Relaxed structures from a DFT study of an adlayer of dmap on Al-terminated NiAl(100)

They can include metastable forms and reference structures, such as a clean host or a free molecule. Learned potentials proposed many of the starting structures, and made any amorphous part.

A slab (Al72C30H72N6Ni54O6), relaxed in rev-vdW-DF2 with the first 72 atoms held:
240
Lattice="12.2214 0 0 0 12.2214 0 0 0 30" pbc="T T F"
Al 2.037 0 6
Al 6.111 0 6
Al 10.184 0 6
Al 0 2.037 6
Al 4.074 2.037 6
Al 8.148 2.037 6
Al 2.037 4.074 6
Al 6.111 4.074 6
Al 10.184 4.074 6
Al 0 6.111 6
Al 4.074 6.111 6
Al 8.148 6.111 6
Al 2.037 8.148 6
Al 6.111 8.148 6
Al 10.184 8.148 6
Al 0 10.184 6
Al 4.074 10.184 6
Al 8.148 10.184 6
Ni 0 0 7.44
Ni 4.074 0 7.44
Ni 8.148 0 7.44
Ni 2.037 2.037 7.44
Ni 6.111 2.037 7.44
Ni 10.184 2.037 7.44
Ni 0 4.074 7.44
Ni 4.074 4.074 7.44
Ni 8.148 4.074 7.44
Ni 2.037 6.111 7.44
Ni 6.111 6.111 7.44
Ni 10.184 6.111 7.44
Ni 0 8.148 7.44
Ni 4.074 8.148 7.44
Ni 8.148 8.148 7.44
Ni 2.037 10.184 7.44
Ni 6.111 10.184 7.44
Ni 10.184 10.184 7.44
Al 2.037 0 8.881
Al 6.111 0 8.881
Al 10.184 0 8.881
Al 0 2.037 8.881
Al 4.074 2.037 8.881
Al 8.148 2.037 8.881
Al 2.037 4.074 8.881
Al 6.111 4.074 8.881
Al 10.184 4.074 8.881
Al 0 6.111 8.881
Al 4.074 6.111 8.881
Al 8.148 6.111 8.881
Al 2.037 8.148 8.881
Al 6.111 8.148 8.881
Al 10.184 8.148 8.881
Al 0 10.184 8.881
Al 4.074 10.184 8.881
Al 8.148 10.184 8.881
Ni 0 0 10.321
Ni 4.074 0 10.321
Ni 8.148 0 10.321
Ni 2.037 2.037 10.321
Ni 6.111 2.037 10.321
Ni 10.184 2.037 10.321
Ni 0 4.074 10.321
Ni 4.074 4.074 10.321
Ni 8.148 4.074 10.321
Ni 2.037 6.111 10.321
Ni 6.111 6.111 10.321
Ni 10.184 6.111 10.321
Ni 0 8.148 10.321
Ni 4.074 8.148 10.321
Ni 8.148 8.148 10.321
Ni 2.037 10.184 10.321
Ni 6.111 10.184 10.321
Ni 10.184 10.184 10.321
Al 8.142 2.02 11.732
Al 6.073 4.045 11.738
Al 10.225 4.086 11.738
Al 8.154 6.165 11.737
Al 4.089 10.213 11.742
Al 2.059 0.026 11.78
Al 6.122 0.009 11.776
Al 4.07 2.031 11.818
Al 0.062 2.066 11.774
Al 2.041 4.072 11.833
Al 0.007 6.08 11.805
Al 4.024 6.106 11.785
Al 2.003 8.112 11.764
Al 6.123 8.158 11.758
Al 10.138 8.191 11.806
Al 8.169 10.155 11.826
Al 12.201 10.174 11.782
Al 10.18 12.165 11.758
Ni 12.178 0.003 13.144
Ni 10.252 1.998 13.086
Ni 8.12 4.119 13.065
Ni 6.119 6.074 13.073
Ni 10.152 6.149 13.229
Ni 12.129 8.131 13.182
Ni 4.004 8.234 13.188
Ni 2.11 10.178 13.159
Ni 6.092 10.185 13.212
Ni 8.191 12.184 13.229
Ni 6.123 2.046 13.325
Ni 2.1 2.074 13.421
Ni 4.097 4.052 13.383
Ni 1.969 6.032 13.434
Ni 4.119 12.187 13.36
Ni 0.075 4.075 13.493
Ni 8.18 8.186 13.518
Ni 10.152 10.193 13.601
Al 8.222 2.083 14.467
Al 10.12 4.041 14.454
Al 6.024 8.095 14.509
Al 1.954 8.151 14.547
Al 12.188 1.956 14.618
Al 6.19 4.135 14.605
Al 8.09 6.026 14.576
Al 4.128 6.197 14.55
Al 0.119 10.205 14.594
Al 1.992 12.176 14.557
Al 6.186 12.206 14.621
Al 10.233 0.115 14.704
Al 4.172 1.986 14.735
Al 12.107 6.18 14.7
Al 2.136 4.048 14.8
Al 10.233 8.086 14.762
Al 4.048 10.167 14.751
Al 8.032 10.257 14.781
O 7.176 5.052 15.987
O 11.272 1.103 16.084
O 6.954 11.25 16.075
O 11.117 7.075 16.183
O 4.479 2.137 16.489
O 3.995 10.253 16.527
H 1.564 1.905 16.776
H 0.109 4.042 16.869
N 2.227 3.88 16.952
H 7.051 7.691 16.961
H 10.32 3.592 17.085
H 2.265 9.301 17.14
H 9.092 2.335 17.171
H 0.994 5.562 17.168
H 3.25 5.701 17.225
H 5.695 5.777 17.235
H 8.553 6.782 17.207
H 4.232 7.718 17.171
H 11.643 9.67 17.225
H 3.315 0.658 17.312
H 4.274 4.226 17.309
C 6.781 5.574 17.28
H 7.004 1.396 17.351
C 11.136 1.605 17.436
C 2.236 2.466 17.444
C 0.959 4.488 17.4
H 9.998 9.023 17.449
C 3.585 1.722 17.49
C 7.506 6.872 17.538
H 0.412 7.492 17.54
C 11.524 7.51 17.512
C 3.262 9.603 17.546
C 6.784 11.479 17.499
H 8.52 0.483 17.574
C 10.049 2.653 17.599
C 3.311 4.664 17.585
H 12.089 2.097 17.659
H 5.693 11.539 17.651
C 11.046 8.925 17.776
H 8.322 10.026 17.8
C 7.47 0.548 17.877
C 3.974 8.347 18.039
H 6.666 9.404 18.01
H 6.439 3.619 18.141
H 8.131 4.163 18.128
H 10.216 11.975 18.121
C 7.333 10.258 18.236
C 7.101 4.497 18.321
H 11.119 5.49 18.259
H 2.292 11.373 18.35
C 11.028 0.434 18.425
H 11.975 12.069 18.358
H 1.804 2.459 18.462
H 0.845 4.353 18.486
H 9.847 6.671 18.548
C 10.936 6.542 18.561
H 7.494 7.121 18.606
H 4.9 8.606 18.573
H 9.906 2.856 18.67
H 3.183 4.655 18.683
H 3.341 7.773 18.735
C 3.057 10.629 18.681
H 4.009 11.168 18.788
H 5.163 1.223 18.882
C 4.232 1.802 18.872
H 11.102 9.143 18.852
H 7.448 0.737 18.961
H 4.481 2.834 19.151
H 1.277 8.753 19.199
H 5.413 6.269 19.451
H 1.209 6.572 19.507
H 3.556 1.392 19.638
N 7.055 4.963 19.71
H 9.058 8.997 19.746
N 7.53 10.444 19.675
N 10.755 0.898 19.784
H 11.975 2.624 19.78
H 0.609 10.309 19.753
N 11.372 6.82 19.932
C 1.367 9.525 19.971
N 2.713 10.068 19.985
H 5.872 11.708 19.994
C 5.759 5.475 20.128
H 4.972 4.689 20.171
H 0.593 1.145 20.344
C 11.84 1.686 20.342
H 8.515 3.575 20.321
C 0.464 6.293 20.264
H 7.468 8.396 20.32
C 8.147 9.279 20.29
H 9.48 11.528 20.255
H 0.459 5.182 20.36
H 5.545 9.984 20.356
C 6.314 10.787 20.396
H 6.839 3.035 20.633
C 7.514 3.922 20.617
H 9.397 6.722 20.674
C 10.361 12.036 20.674
H 11.169 11.291 20.845
H 10.345 5.232 20.942
C 10.401 6.345 20.91
H 1.123 9.074 20.944
H 2.124 11.915 20.903
C 2.828 11.062 21.041
H 5.848 5.909 21.137
H 3.847 11.467 21.081
H 0.796 6.704 21.23
H 8.428 9.517 21.329
H 11.599 1.956 21.381
H 6.562 10.968 21.454
H 7.572 4.323 21.641
H 10.081 0.236 21.652
H 10.687 6.696 21.914
H 2.6 10.595 22.012

A slab (Al72C35H84N7Ni54O7), relaxed in rev-vdW-DF2 with the first 72 atoms held:
259
Lattice="12.2214 0 0 0 12.2214 0 0 0 30" pbc="T T F"
Al 2.037 0 6
Al 6.111 0 6
Al 10.184 0 6
Al 0 2.037 6
Al 4.074 2.037 6
Al 8.148 2.037 6
Al 2.037 4.074 6
Al 6.111 4.074 6
Al 10.184 4.074 6
Al 0 6.111 6
Al 4.074 6.111 6
Al 8.148 6.111 6
Al 2.037 8.148 6
Al 6.111 8.148 6
Al 10.184 8.148 6
Al 0 10.184 6
Al 4.074 10.184 6
Al 8.148 10.184 6
Ni 0 0 7.44
Ni 4.074 0 7.44
Ni 8.148 0 7.44
Ni 2.037 2.037 7.44
Ni 6.111 2.037 7.44
Ni 10.184 2.037 7.44
Ni 0 4.074 7.44
Ni 4.074 4.074 7.44
Ni 8.148 4.074 7.44
Ni 2.037 6.111 7.44
Ni 6.111 6.111 7.44
Ni 10.184 6.111 7.44
Ni 0 8.148 7.44
Ni 4.074 8.148 7.44
Ni 8.148 8.148 7.44
Ni 2.037 10.184 7.44
Ni 6.111 10.184 7.44
Ni 10.184 10.184 7.44
Al 2.037 0 8.881
Al 6.111 0 8.881
Al 10.184 0 8.881
Al 0 2.037 8.881
Al 4.074 2.037 8.881
Al 8.148 2.037 8.881
Al 2.037 4.074 8.881
Al 6.111 4.074 8.881
Al 10.184 4.074 8.881
Al 0 6.111 8.881
Al 4.074 6.111 8.881
Al 8.148 6.111 8.881
Al 2.037 8.148 8.881
Al 6.111 8.148 8.881
Al 10.184 8.148 8.881
Al 0 10.184 8.881
Al 4.074 10.184 8.881
Al 8.148 10.184 8.881
Ni 0 0 10.321
Ni 4.074 0 10.321
Ni 8.148 0 10.321
Ni 2.037 2.037 10.321
Ni 6.111 2.037 10.321
Ni 10.184 2.037 10.321
Ni 0 4.074 10.321
Ni 4.074 4.074 10.321
Ni 8.148 4.074 10.321
Ni 2.037 6.111 10.321
Ni 6.111 6.111 10.321
Ni 10.184 6.111 10.321
Ni 0 8.148 10.321
Ni 4.074 8.148 10.321
Ni 8.148 8.148 10.321
Ni 2.037 10.184 10.321
Ni 6.111 10.184 10.321
Ni 10.184 10.184 10.321
Al 2.103 0.031 11.736
Al 8.145 6.135 11.748
Al 1.999 8.116 11.738
Al 6.123 8.175 11.748
Al 4.12 10.23 11.733
Al 12.21 10.153 11.738
Al 10.194 12.184 11.734
Al 6.145 0.039 11.815
Al 4.109 2.031 11.838
Al 8.117 2.033 11.771
Al 0.03 2.077 11.758
Al 6.075 4.037 11.781
Al 2.026 4.069 11.813
Al 10.197 4.08 11.769
Al 4.026 6.104 11.76
Al 12.188 6.062 11.789
Al 10.126 8.146 11.79
Al 8.159 10.177 11.822
Ni 0.052 12.213 13.035
Ni 10.194 2.028 13.123
Ni 6.101 6.111 13.082
Ni 12.109 8.095 13.145
Ni 2.154 10.195 13.113
Ni 8.118 4.077 13.175
Ni 3.991 8.262 13.161
Ni 8.266 0.013 13.279
Ni 2.079 2.056 13.335
Ni 1.919 6.055 13.329
Ni 10.103 6.062 13.323
Ni 6.092 10.231 13.253
Ni 4.056 4.034 13.386
Ni 8.159 8.158 13.437
Ni 4.189 12.194 13.393
Ni 12.156 4.075 13.53
Ni 10.192 10.123 13.47
Ni 6.13 2.086 13.552
Al 4.064 6.213 14.472
Al 1.946 8.156 14.479
Al 6.004 8.151 14.469
Al 0.149 10.17 14.472
Al 2.025 12.166 14.491
Al 10.363 0.019 14.556
Al 0.008 1.922 14.576
Al 8.04 6.06 14.596
Al 8.234 2.064 14.658
Al 10.073 3.954 14.662
Al 2.034 4.077 14.699
Al 6.114 4.24 14.676
Al 12.092 6.198 14.678
Al 10.214 8.076 14.733
Al 8.111 10.221 14.719
Al 6.291 12.184 14.716
Al 4.068 1.976 14.767
Al 4.027 10.177 14.774
O 11.512 0.787 15.949
O 9.213 2.825 16.14
O 7.064 5.33 16.104
O 11.151 7.16 16.225
O 7.303 11.225 16.154
O 3.704 1.859 16.503
O 3.712 10.35 16.532
H 3.779 7.691 16.724
H 7.685 8.027 16.694
N 2.08 4.164 16.807
H 4.07 4.757 16.773
H 2.095 6.28 16.833
H 11.7 9.833 16.799
H 5.106 0.148 16.935
H 9.042 0.444 16.874
H 0.187 3.293 16.948
H 0.474 5.505 16.898
H 5.703 6.694 16.877
H 1.568 2.141 17.017
H 9.941 5.165 17.043
H 5.897 10.012 17.04
H 10.059 11.221 16.969
H 2.03 9.336 17.106
C 1.513 5.448 17.247
C 6.636 6.195 17.205
C 11.121 0.806 17.338
C 1.197 3.116 17.344
H 7.812 3.825 17.26
H 0.576 7.763 17.349
C 8.787 3.364 17.433
C 3.442 4.105 17.407
H 8.703 6.756 17.397
C 7.713 7.228 17.449
C 11.694 7.767 17.435
H 10.134 9.227 17.411
C 6.568 10.83 17.355
C 9.866 12.201 17.428
C 4.063 2.706 17.549
H 5.168 2.871 17.535
C 3.057 9.56 17.496
H 10.925 1.853 17.607
C 11.226 9.186 17.556
C 3.773 8.234 17.683
C 9.787 4.416 17.837
C 5.728 12.004 17.766
H 4.818 8.385 17.983
H 8.309 9.783 18.044
H 6.361 0.603 18.134
H 0.958 0.688 18.113
H 10.763 3.954 18.06
H 0.069 11.395 18.137
C 12.183 0.25 18.306
H 7.896 1.582 18.34
H 5.559 4.685 18.322
H 1.512 5.484 18.349
H 1.175 3.18 18.443
H 3.377 4.561 18.406
H 3.284 7.599 18.437
H 7.58 7.683 18.433
C 6.356 5.414 18.503
C 7.421 10.242 18.499
H 2.514 11.337 18.545
H 5.029 11.677 18.543
H 9.525 12.048 18.456
C 8.605 2.374 18.609
H 11.511 5.938 18.644
H 11.467 9.559 18.559
H 9.445 4.933 18.742
C 11.234 7.006 18.698
H 10.137 7.058 18.713
H 7.242 4.834 18.797
C 2.773 10.305 18.828
H 2.692 1.657 18.869
H 9.542 1.877 18.883
C 3.707 2.07 18.898
H 6.819 9.41 18.93
H 4.389 1.248 19.127
H 1.853 9.844 19.259
H 6.111 2.644 19.418
H 1.525 7.521 19.451
H 11.772 2.579 19.61
H 3.882 5.986 19.638
N 5.971 6.291 19.635
H 9.805 10.182 19.588
N 7.893 11.081 19.616
N 11.728 0.472 19.69
H 3.76 2.8 19.722
N 8.113 3.105 19.798
H 4.678 8.449 19.931
N 3.812 10.395 19.875
N 11.707 7.593 19.958
H 7.993 6.633 20.127
C 12.123 1.754 20.243
H 11.856 10.647 20.222
H 6.003 11.816 20.226
C 6.814 2.654 20.257
C 4.748 5.878 20.306
C 0.854 7.222 20.265
C 8.984 10.382 20.284
H 1.005 1.851 20.367
H 0.968 6.122 20.433
H 3.072 0.069 20.455
H 10.002 3.606 20.584
C 7.036 6.431 20.624
C 4.111 9.141 20.557
C 6.874 11.302 20.633
C 12.072 11.641 20.634
H 6.84 1.641 20.702
H 4.781 4.828 20.671
H 8.643 9.409 20.711
C 9.059 3.138 20.898
H 9.815 7.552 20.877
H 3.186 8.638 20.917
C 3.429 11.356 20.903
H 0.914 11.664 20.929
H 6.425 3.348 21.02
C 10.842 7.214 21.066
H 6.534 10.338 21.073
H 9.365 10.997 21.111
H 11.667 1.879 21.236
H 7.171 5.521 21.247
H 10.823 6.112 21.238
H 4.573 6.523 21.179
H 1.179 7.737 21.18
H 9.291 2.124 21.297
H 6.811 7.277 21.295
H 4.722 9.359 21.445
H 7.304 11.907 21.445
H 4.295 11.584 21.545
H 2.629 10.961 21.568
H 11.473 11.766 21.552
H 8.642 3.74 21.721
H 11.197 7.694 21.991

A slab (Al72C35H84N7Ni54O7), relaxed in rev-vdW-DF2 with the first 72 atoms held:
259
Lattice="12.2214 0 0 0 12.2214 0 0 0 30" pbc="T T F"
Al 2.037 0 6
Al 6.111 0 6
Al 10.184 0 6
Al 0 2.037 6
Al 4.074 2.037 6
Al 8.148 2.037 6
Al 2.037 4.074 6
Al 6.111 4.074 6
Al 10.184 4.074 6
Al 0 6.111 6
Al 4.074 6.111 6
Al 8.148 6.111 6
Al 2.037 8.148 6
Al 6.111 8.148 6
Al 10.184 8.148 6
Al 0 10.184 6
Al 4.074 10.184 6
Al 8.148 10.184 6
Ni 0 0 7.44
Ni 4.074 0 7.44
Ni 8.148 0 7.44
Ni 2.037 2.037 7.44
Ni 6.111 2.037 7.44
Ni 10.184 2.037 7.44
Ni 0 4.074 7.44
Ni 4.074 4.074 7.44
Ni 8.148 4.074 7.44
Ni 2.037 6.111 7.44
Ni 6.111 6.111 7.44
Ni 10.184 6.111 7.44
Ni 0 8.148 7.44
Ni 4.074 8.148 7.44
Ni 8.148 8.148 7.44
Ni 2.037 10.184 7.44
Ni 6.111 10.184 7.44
Ni 10.184 10.184 7.44
Al 2.037 0 8.881
Al 6.111 0 8.881
Al 10.184 0 8.881
Al 0 2.037 8.881
Al 4.074 2.037 8.881
Al 8.148 2.037 8.881
Al 2.037 4.074 8.881
Al 6.111 4.074 8.881
Al 10.184 4.074 8.881
Al 0 6.111 8.881
Al 4.074 6.111 8.881
Al 8.148 6.111 8.881
Al 2.037 8.148 8.881
Al 6.111 8.148 8.881
Al 10.184 8.148 8.881
Al 0 10.184 8.881
Al 4.074 10.184 8.881
Al 8.148 10.184 8.881
Ni 0 0 10.321
Ni 4.074 0 10.321
Ni 8.148 0 10.321
Ni 2.037 2.037 10.321
Ni 6.111 2.037 10.321
Ni 10.184 2.037 10.321
Ni 0 4.074 10.321
Ni 4.074 4.074 10.321
Ni 8.148 4.074 10.321
Ni 2.037 6.111 10.321
Ni 6.111 6.111 10.321
Ni 10.184 6.111 10.321
Ni 0 8.148 10.321
Ni 4.074 8.148 10.321
Ni 8.148 8.148 10.321
Ni 2.037 10.184 10.321
Ni 6.111 10.184 10.321
Ni 10.184 10.184 10.321
Al 2.095 0.031 11.723
Al 6.082 4.069 11.746
Al 2.002 8.116 11.748
Al 4.13 10.224 11.741
Al 12.205 10.151 11.74
Al 6.154 0.018 11.782
Al 8.128 2.006 11.787
Al 0.029 2.076 11.757
Al 4.098 2.052 11.806
Al 2.017 4.079 11.811
Al 10.194 4.067 11.776
Al 4.027 6.122 11.761
Al 8.155 6.134 11.756
Al 12.187 6.062 11.799
Al 10.125 8.138 11.797
Al 6.124 8.188 11.763
Al 8.162 10.173 11.85
Al 10.176 12.168 11.756
Ni 0.063 12.215 13.022
Ni 10.194 1.992 13.134
Ni 6.118 6.114 13.071
Ni 12.11 8.104 13.135
Ni 2.144 10.202 13.13
Ni 8.109 4.08 13.185
Ni 3.994 8.285 13.182
Ni 2.096 2.07 13.338
Ni 10.098 6.019 13.347
Ni 4.133 12.212 13.286
Ni 6.119 2.213 13.399
Ni 4.052 4.082 13.35
Ni 1.931 6.05 13.363
Ni 8.159 8.155 13.444
Ni 6.123 10.228 13.356
Ni 8.325 12.135 13.438
Ni 12.153 4.089 13.53
Ni 10.158 10.087 13.505
Al 6.2 0.093 14.499
Al 4.071 6.236 14.476
Al 6.003 8.114 14.494
Al 1.946 8.162 14.503
Al 0.135 10.156 14.483
Al 2.025 12.185 14.476
Al 0.016 1.944 14.555
Al 8.197 2.027 14.642
Al 8.025 6.067 14.641
Al 10.435 12.207 14.591
Al 4.116 2.011 14.708
Al 10.057 3.914 14.665
Al 2.05 4.071 14.699
Al 6.093 4.263 14.671
Al 12.113 6.21 14.693
Al 10.216 8.04 14.737
Al 4.059 10.212 14.748
Al 8.092 10.156 14.893
O 11.648 0.779 15.953
O 9.18 2.776 16.129
O 6.983 5.262 16.123
O 11.172 7.151 16.205
O 4.242 2.147 16.477
O 3.88 10.385 16.498
H 1.22 2.169 16.709
O 8.068 10.122 16.669
H 9.184 0.463 16.825
N 2.105 4.048 16.794
H 0.012 4.335 16.84
H 7.486 7.965 16.824
H 3.189 7.799 16.894
H 11.755 9.841 16.893
H 5.574 11.748 16.893
H 7.213 0.262 17.043
H 4.183 4.24 17.045
H 9.833 5.13 17.02
H 1.009 5.825 16.98
H 5.555 6.505 16.989
H 10.21 11.249 17.004
H 3.258 5.783 17.083
H 2.915 0.759 17.209
C 11.246 0.857 17.336
C 1.977 2.666 17.33
H 7.728 3.691 17.255
C 0.918 4.772 17.278
C 6.525 6.05 17.28
C 10.001 0.023 17.409
C 3.257 1.803 17.409
C 8.73 3.297 17.425
C 3.269 4.728 17.389
H 0.575 7.732 17.382
C 11.687 7.748 17.436
H 10.133 9.242 17.374
H 2.075 9.929 17.381
H 8.557 6.721 17.479
C 7.543 7.138 17.543
C 6.491 11.795 17.504
H 11.068 1.917 17.574
C 11.215 9.169 17.582
C 3.168 9.835 17.585
H 6.308 9.662 17.657
C 7.123 10.416 17.682
C 9.682 4.39 17.825
C 3.49 8.369 17.789
H 4.573 8.229 17.935
H 10.658 3.946 18.078
H 1.025 0.696 18.273
H 7.958 1.479 18.344
H 1.565 2.758 18.347
H 0.09 11.437 18.289
C 0.008 0.306 18.396
H 5.615 4.383 18.388
H 0.879 4.711 18.378
H 9.66 12.116 18.434
H 3.187 4.665 18.484
H 11.371 5.886 18.543
H 6.197 12.211 18.479
C 8.646 2.291 18.597
C 6.346 5.193 18.558
H 7.392 7.544 18.55
H 11.401 9.498 18.614
H 9.319 4.92 18.713
C 11.197 6.963 18.667
H 10.108 7.108 18.724
H 2.967 7.979 18.672
H 3.061 11.661 18.722
C 3.836 1.846 18.82
H 9.629 1.86 18.814
H 7.287 4.689 18.79
C 3.535 10.664 18.829
H 4.622 10.81 18.82
H 4.674 1.147 18.896
H 4.193 2.855 19.067
H 8.487 9.432 19.068
C 7.829 10.332 19.055
H 8.483 11.204 19.149
H 3.979 6.313 19.35
H 1.482 6.676 19.491
H 1.334 9.266 19.528
H 3.086 1.559 19.571
H 6.178 2.348 19.615
H 5.763 8.72 19.594
N 11.692 0.672 19.719
N 6.014 5.997 19.744
N 8.167 2.943 19.837
H 0.371 2.571 19.891
N 11.791 7.44 19.92
H 10.741 11.027 19.97
N 3.195 10.082 20.13
C 4.63 5.995 20.168
N 6.942 10.359 20.218
H 1.26 10.93 20.172
C 0.744 6.678 20.305
C 1.759 9.946 20.276
C 6.98 2.287 20.356
C 0.224 1.649 20.474
H 10.089 3.542 20.462
H 4.286 4.998 20.538
C 6.353 9.052 20.454
H 7.146 1.215 20.597
H 0.5 5.617 20.558
H 7.945 5.831 20.574
H 7.146 8.301 20.646
C 11.142 11.851 20.572
H 9.971 8.124 20.721
H 1.221 1.281 20.806
C 9.193 3.047 20.861
C 6.89 5.76 20.88
H 4.496 6.72 20.987
C 10.829 7.498 21.009
H 4.766 11.153 21.029
H 10.313 0.043 21.173
H 1.219 7.134 21.186
C 3.7 10.946 21.192
H 3.16 11.922 21.228
H 9.501 2.057 21.264
H 6.636 2.785 21.276
H 10.441 6.493 21.302
H 5.685 9.085 21.326
H 1.515 9.545 21.273
H 11.876 11.423 21.284
H 8.122 11.752 21.272
H 11.88 1.925 21.378
H 6.736 4.768 21.353
C 7.669 10.763 21.413
H 8.815 3.65 21.703
H 6.702 6.521 21.652
H 8.482 10.045 21.678
H 11.3 7.948 21.897
H 3.565 10.455 22.169
H 6.977 10.815 22.269
